cubic dysprosium sesquioxide, Ar interstitial, μ_i = μ_i(pure element) for every species
functional: hybrid DFT (HSE06)
remark: a lower state may be missing; the guest's 4f shell is frozen; not checked against measurements
formation energy with Fermi level in mid gap: 4.69 eV
most stable charge with Fermi level in mid gap: 0.00 e
formation energy with Fermi level at valence band top (charge 0): 4.69 eV
formation energy with Fermi level at valence band top (charge -1): 9.93 eV

amorphous indium gallium zinc oxide with an atomic ratio of In:Ga:Zn = 3:2:1, O atom (bonded to 3 In; 3.66 Å from the defect) at an O vacancy (charge +2; the missing O was bonded to 4 In; nearest metals In at 2.3 Å, In at 2.5 Å, In at 2.6 Å, In at 2.9 Å and In at 3.2 Å)
functional: DFT (r2SCAN)
remark: such values missed their lab check; a learned potential made the glass
quadrupole coupling C_Q of ¹⁷O: 5.14 MHz
field-gradient asymmetry η: 0.29

layered hexagonal (held flat) AlN with Ca on 16.7% of the cation sites and Hf on 16.7% of the cation sites, clamped to the wurtzite phase's (0001) plane at +3% biaxial strain, one quasi-random Al32Ca8Hf8N48 cell
functional: r²SCAN+rVV10
mean Bader charge of Al: 2.50 e
mean Bader charge of Ca: 1.39 e
mean Bader charge of Hf: 2.33 e
mean Bader charge of N: -2.29 e

rutile germanium(IV) oxide (No. 136), vacant Ge site, spin state with total moment 2 μB for defect charge -2 and 1 μB for defect charge -3
functional: DD-r²SCAN
remark: such values missed their lab check
relaxation energy (charge -2, from the geometry of charge -3): 1.39 eV
Huang Rhys factor (charge -2, from the geometry of charge -3): 29
effective phonon energy (charge -2, along the -2/-3 configuration coordinate): 42 meV
relaxation energy (charge -3, from the geometry of charge -2): 1.61 eV
Huang Rhys factor (charge -3, from the geometry of charge -2): 31
effective phonon energy (charge -3, along the -2/-3 configuration coordinate): 47 meV